unfunctionalized (0001) face of hexagonal La2O3, surface O atom (bonded to 3 La, and to Hf of the adsorbate; 0.5 Å above the adsorbate-free surface's top heavy atom) beside the adsorbed product of the step Hf(NMe2)4 → Hf(NMe2)3* + NMe2*, surface coverage 0.83 nm⁻² by r²SCAN on r²SCAN+rVV10 geometries (remark: the product may have lower forms; a little less sure, as it converged slowly) -> Bader charge on O in the core-hole state, including the charge of the hole -0.85 e
gaseous RuFCl3⁺, doublet, cation of: trichlorofluororuthenium by ωB97X-D3(BJ) -> zero-point energy 0.177 eV, lowest harmonic vibrational wavenumber 81 1/cm, maximum harmonic vibrational wavenumber 774 1/cm
SiH2Cl2 on β-Si3N4(0001) with surface coverages of 6.0 NH2/nm² and 6.0 NH/nm², associative (non-dissociative) adsorption at 0.67 nm⁻² by rev-vdW-DF2//r²SCAN+rVV10 (remark: not checked against measurements) -> adsorption energy (negative if bound) -0.46 eV
amorphous In-Ga oxide (In:Ga = 1:1), O atom (bonded to 2 In and 1 Ga; 3.15 Å from the defect) at an O vacancy (charge +2; the missing O was bonded to 2 In and 1 Ga; nearest metals In at 2.1 Å, In at 2.4 Å, Ga at 2.6 Å, Ga at 3.6 Å and In at 3.7 Å) by HSE06 on r²SCAN geometries (remark: such values missed their lab check; a learned potential made the glass; includes a lasting rearrangement of the glass) -> ¹⁷O quadrupolar coupling constant C_Q 5.61 MHz
gaseous InMe(NEt2)⁻, singlet, anion of: (diethylamido)(methyl)indium by ωB97X-D3(BJ) -> zero-point energy 4.660 eV
polar orthorhombic (Pca21) ZrO2 with Sr on 3.12% of the cation sites and W on 3.12% of the cation sites, stress-free, one quasi-random Zr30SrWO64 cell by HSE06 hybrid DFT (remark: not checked against measurements) -> a lattice parameter 5.289 angstrom, unit-cell dimension along the b axis 5.071 angstrom, unit-cell edge c 5.100 angstrom
bare, unpassivated (110) RuAl, surface Ru atom (bonded to 6 Al and 4 Ru, and to Cl of the adsorbate; 0.2 Å above the adsorbate-free surface's top heavy atom; one of 4 alike) beside intact adsorbed HfCl4, surface coverage 1.00 nm⁻² by PBEsol ΔSCF on r²SCAN+rVV10 geometries (remark: its lab check passed, but had no case like this; at best metastable, as a reacted form is lower) -> Ru 3d5/2 binding energy shift relative to the substrate peak 0.19 eV
HCHO on Al/Sc-terminated Al3Sc(111) by detailed balance with unit sticking on rev-vdW-DF2 (remark: this method missed its lab check on binding energies) -> log10(k_des/s⁻¹) at 200 °C -5.3, log10(k_des/s⁻¹) at 300 °C -1.4, log10(k_des/s⁻¹) at 400 °C 1.3